First-principles data

Within DFT (r2SCAN), NaPtCd2 (Fm-3m, #225) is found to have an E_f of -0.3 eV per atom.